Crystal; Case; Functional; Remark; Result
otherwise H-covered Si(001)-2×1; reaction Si3H8(g) → SiH(SiH3)2* + H* (dissociative adsorption) at the two atoms of one dimer (bare Si and bare Si), 2.36 nm² cell; transition-state theory on HSE06-D3(BJ)//r2SCAN+rVV10 with a CCSD(T) cluster correction; r2SCAN+rVV10 missed its lab check on barriers; "log10 of the rate constant of crossing the barrier in s⁻¹ (from the adsorbed state, 800 °C) 11.5; log10 of the rate constant of crossing the barrier in s⁻¹ (from the adsorbed state, 1000 °C) 11.8"
hydrogen-terminated Ge(111) surface; reaction H* + H* → H2(g) (recombinative desorption) at two neighbouring top atoms (Ge-H and Ge-H), 1.25 nm² simulation cell; transition-state theory on r2SCAN+rVV10; this method missed its lab check on barriers; "log10 of the rate constant of crossing the barrier in s⁻¹ (300 °C) -1.7; log10 of the rate constant of crossing the barrier in s⁻¹ (400 °C) 0.5; log10 of the rate constant of crossing the barrier in s⁻¹ (500 °C) 2.2"
clean Si₀.₇₅Ge₀.₂₅(001)-(2×1), coherently strained to the Si lattice constant (−1.0%); "reaction SiH4(g) → SiH3* + H* (dissociative adsorption; SiH3 goes to the Ge atom and H to the Si atom) at the two atoms of one dimer (bare Si and bare Ge), 2.36 nm² simulation cell"; transition-state theory on rev-vdW-DF2//r2SCAN+rVV10; "r2SCAN+rVV10 missed its lab check on barriers; one random arrangement of the alloy"; "log10 of the rate constant of crossing the barrier in s⁻¹ (from the adsorbed state, 800 °C) 10.2; log10 of the rate constant of crossing the barrier in s⁻¹ (from the adsorbed state, 1000 °C) 10.6"
otherwise H-covered Si(110); reaction F* + H* → HF(g) (recombinative desorption) at two bonded surface atoms (Ge-F and Ge-H), 1.25 nm² cell; transition-state theory on HSE06-D3(BJ)//r2SCAN+rVV10 with a ωB97M-V cluster correction; r2SCAN+rVV10 missed its lab check on barriers; "log10 of the rate constant of crossing the barrier in s⁻¹ (400 °C) -3.6; log10 of the rate constant of crossing the barrier in s⁻¹ (600 °C) 0.3; log10 of the rate constant of crossing the barrier in s⁻¹ (800 °C) 2.7; log10 of the rate constant of crossing the barrier in s⁻¹ (1000 °C) 4.4"
hydroxylated β-Ga₂O₃(010) with a terminal-OH coverage of 5.8 per nm² and a bridging-OH coverage of 5.8 per nm²; reaction O-H* + TiCl4 → O-TiCl3* + HCl (first ligand exchange), 1.37 nm² simulation cell; transition-state theory on RPBE//r2SCAN+rVV10; "r2SCAN+rVV10 missed its lab check on barriers; other bonds change too; the products lie above the transition state"; "log10 of the rate constant of crossing the barrier in s⁻¹ (from an intermediate, 100 °C) 6.9; log10 of the rate constant of crossing the barrier in s⁻¹ (from an intermediate, 200 °C) 8.1; log10 of the rate constant of crossing the barrier in s⁻¹ (from an intermediate, 300 °C) 8.8; log10 of the rate constant of crossing the barrier in s⁻¹ (from an intermediate, 400 °C) 9.4"
β-Si₃N₄(0001) bearing 6.0 NH₂ groups and 6.0 NH groups per nm²; "reaction N-InMe2* + NH3 + NH3 → N-InMe(NH2)* + CH4 + NH3 (co-reactant's ligand exchange; following N-H* + InMe3 → N-InMe2* + CH4; the grafted In is bonded to one N and two NH2 of the surface), 1.50 nm² simulation cell"; transition-state theory on rev-vdW-DF2//r2SCAN+rVV10; r2SCAN+rVV10 missed its lab check on barriers; "log10 of the rate constant of crossing the barrier in s⁻¹ (from the adsorbed state, 100 °C) -3.2; log10 of the rate constant of crossing the barrier in s⁻¹ (from the adsorbed state, 200 °C) 0.2; log10 of the rate constant of crossing the barrier in s⁻¹ (from the adsorbed state, 300 °C) 2.5; log10 of the rate constant of crossing the barrier in s⁻¹ (from the adsorbed state, 400 °C) 4.1"
a-SiO₂ with 4.1 OH/nm²; "reaction O-H* + O-Hf(NEt2)3* → (O)2Hf(NEt2)2* + HNEt2 (later ligand exchange; following O-H* + Hf(NEt2)4 → O-Hf(NEt2)3* + HNEt2; the grafted Hf is bonded to one O of the surface), 1.45 nm² simulation cell"; transition-state theory on r2SCAN+rVV10; "this method missed its lab check on barriers; may be largely strain; one patch of a glass that a learned potential made"; "log10 of the rate constant of crossing the barrier in s⁻¹ (100 °C) 11.7; log10 of the rate constant of crossing the barrier in s⁻¹ (200 °C) 11.9; log10 of the rate constant of crossing the barrier in s⁻¹ (300 °C) 12.0; log10 of the rate constant of crossing the barrier in s⁻¹ (400 °C) 12.1"
otherwise H-saturated 4H-SiC(112̄0); "reaction SiH3* → SiH2* + H* (decomposition of an adsorbed fragment; the group's H moves to a surface C atom that is bonded to its site) at two bonded surface atoms (Si-SiH3 and bare C), 1.07 nm² simulation cell"; transition-state theory on ωB97M-V//r2SCAN+rVV10 with a CCSD(T) cluster correction; r2SCAN+rVV10 missed its lab check on barriers; "log10 of the rate constant of crossing the barrier in s⁻¹ (1100 °C) 8.5; log10 of the rate constant of crossing the barrier in s⁻¹ (1350 °C) 9.2; log10 of the rate constant of crossing the barrier in s⁻¹ (1600 °C) 9.7"
GaAs(110) clean surface; reaction MoO2Cl2 → MoO2Cl* + Cl* (dissociative adsorption), 1.35 nm² simulation cell; transition-state theory on rev-vdW-DF2//r2SCAN+rVV10; r2SCAN+rVV10 missed its lab check on barriers; "log10 of the rate constant of crossing the barrier in s⁻¹ (from the adsorbed state, 100 °C) 8.6; log10 of the rate constant of crossing the barrier in s⁻¹ (from the adsorbed state, 200 °C) 9.3; log10 of the rate constant of crossing the barrier in s⁻¹ (from the adsorbed state, 300 °C) 9.9; log10 of the rate constant of crossing the barrier in s⁻¹ (from the adsorbed state, 400 °C) 10.2"
otherwise clean Ge₀.₈₇₅Sn₀.₁₂₅(001)(2×1) of an unrelaxed epilayer lattice-locked to germanium, −1.9% biaxial strain; reaction H* + H* → H2(g) (recombinative desorption) at neighbouring atoms of two dimers in one row (Ge-H and Ge-H), 2.56 nm² simulation cell; transition-state theory on r2SCAN+rVV10; "this method missed its lab check on barriers; a state with two lone dangling bonds may have a lower, spin-polarized form; one random arrangement of the alloy"; "log10 of the rate constant of crossing the barrier in s⁻¹ (300 °C) 1.7; log10 of the rate constant of crossing the barrier in s⁻¹ (400 °C) 3.4; log10 of the rate constant of crossing the barrier in s⁻¹ (500 °C) 4.6"
aminated monoclinic HfO2(001), with 3.8 bridging NH2 and 3.8 bridging OH per nm²; reaction N-H* + HfCl4 → N-HfCl3* + HCl (first ligand exchange), 1.06 nm² simulation cell; transition-state theory on RPBE//r2SCAN+rVV10; "r2SCAN+rVV10 missed its lab check on barriers; other bonds change too; the products lie above the transition state"; "log10 of the rate constant of crossing the barrier in s⁻¹ (from the adsorbed state, 100 °C) -10.5; log10 of the rate constant of crossing the barrier in s⁻¹ (from the adsorbed state, 200 °C) -5.5; log10 of the rate constant of crossing the barrier in s⁻¹ (from the adsorbed state, 300 °C) -2.3; log10 of the rate constant of crossing the barrier in s⁻¹ (from the adsorbed state, 400 °C) 0.0"
Cl-covered Nb(110) (0.8 Cl atoms per nm² on the terrace); etch step *NbOCl + *Cl → NbOCl2(g) (the Nb is an adatom, and takes Cl from the terrace), in-plane supercell area: 1.23 nm2; transition-state theory on r2SCAN+rVV10; "not checked against measurements; the products lie above the transition state; the saddle may be that of another motion"; "log10 of the rate constant of crossing the barrier in s⁻¹ (25 °C) 3.4; log10 of the rate constant of crossing the barrier in s⁻¹ (250 °C) 7.3; log10 of the rate constant of crossing the barrier in s⁻¹ (600 °C) 9.4"
hydroxylated α-Al₂O₃(0001) with 15.3 bridging OH/nm²; "reaction O-AlMe2* + O3 → O-AlMe(OOOMe)* (oxidant's insertion; following O-H* + AlMe3 → O-AlMe2* + CH4; the grafted Al is bonded to one O and one OH of the surface), 1.37 nm² simulation cell"; transition-state theory on rev-vdW-DF2//r2SCAN+rVV10; "not checked against measurements; a barrierless path may exist; a lower path may exist; a spin crossing wasn't calculated; its electronic state is in doubt; one determinant describes ozone poorly; the surface has already gained unpaired spins"; "log10 of the rate constant of crossing the barrier in s⁻¹ (from the adsorbed state, 100 °C) 10.3; log10 of the rate constant of crossing the barrier in s⁻¹ (from the adsorbed state, 200 °C) 10.6; log10 of the rate constant of crossing the barrier in s⁻¹ (from the adsorbed state, 300 °C) 10.8; log10 of the rate constant of crossing the barrier in s⁻¹ (from the adsorbed state, 400 °C) 11.0"
W(110) with 0.9 Br per nm² on its terrace; etch step *WBr + *Br → WBr2(g) (the W is an adatom, and takes Br from the terrace), 1.13 nm² cell; transition-state theory on rev-vdW-DF2//r2SCAN+rVV10; "not checked against measurements; a higher saddle may lie on the way; the initial surface has a lower form; the products lie above the transition state"; "log10 of the rate constant of crossing the barrier in s⁻¹ (25 °C) 7.5; log10 of the rate constant of crossing the barrier in s⁻¹ (250 °C) 9.7; log10 of the rate constant of crossing the barrier in s⁻¹ (600 °C) 10.9"
Ti(0001) with 5.1 Cl per nm² on its terrace; etch step *TiCl + *Cl → TiCl2(g) (the Ti is an adatom, and takes Cl from the terrace), 1.19 nm² cell; transition-state theory on rev-vdW-DF2//r2SCAN+rVV10; "not checked against measurements; its electronic state is in doubt; r2SCAN+rVV10's magnetism here may be an artefact; the products lie above the transition state; the saddle may be that of another motion"; "log10 of the rate constant of crossing the barrier in s⁻¹ (25 °C) 9.8; log10 of the rate constant of crossing the barrier in s⁻¹ (250 °C) 10.9; log10 of the rate constant of crossing the barrier in s⁻¹ (600 °C) 11.5"